DFT results

Formula, System, Functional, Remark, ΔE_VBM with respect to the wurtzite phase (aligned at anion sites) [eV], "LUMO level relative to the wurtzite phase's LUMO, aligned at the anions [eV]"
rocksalt (RS) Al₀.₇₅Sc₀.₂₅N supercell with substitutional doping of 4.17 Ca per 100 cations and 4.17 O per 100 anions, "stress-free, one quasi-random Al34Sc12Ca2N46O2 cell", HSE06 on r2SCAN+rVV10 geometries, not checked against measurements, 0.67, -0.77
"layered hexagonal AlN doped with 25 cat% Dy, held flat", "stress-free, one quasi-random Al36Dy12N48 cell", HSE06 on r2SCAN+rVV10 geometries, not checked against measurements; 4f levels left out, 1.10, -0.41
"zb-GaN:Mg,W with Mg on 25% and W on 8.33% of cation sites", "stress-free, one quasi-random Ga32Mg12W4N48 cell", HSE06 on r2SCAN+rVV10 geometries, not checked against measurements, -0.42, 0.20
"magnesium and tungsten co-doped AlN, hexagonal BN-like polymorph with planarity enforced, 12.5% and 4.17% of cation sites respectively", "stress-free, one quasi-random Al40Mg6W2N48 cell", HSE06 on r2SCAN+rVV10 geometries, not checked against measurements, 0.49, -0.10
rock salt GaN with Be on 12.5% of the cation sites and Ge on 12.5% of the cation sites, "stress-free, one quasi-random Ga36Be6Ge6N48 cell", HSE06 on r2SCAN+rVV10 geometries, not checked against measurements, -0.26, -0.96
AlN in the NaCl (B1) structure containing 6.25% magnesium and 2.08% molybdenum on the metal sites, "stress-free, one quasi-random Al44Mg3MoN48 cell", HSE06 on r2SCAN+rVV10 geometries, not checked against measurements, 0.61, -0.03
P-substituted zinc blende AlN (8.33% of anion sites), "stress-free, Al48P4N44 cell", HSE06 on r2SCAN+rVV10 geometries, not checked against measurements, 0.63, -1.49
"zb-GaN:Li,Nb with Li on 16.7% and Nb on 16.7% of cation sites", "stress-free, one quasi-random Ga32Li8Nb8N48 cell", HSE06 on r2SCAN+rVV10 geometries, not checked against measurements, -0.49, 0.24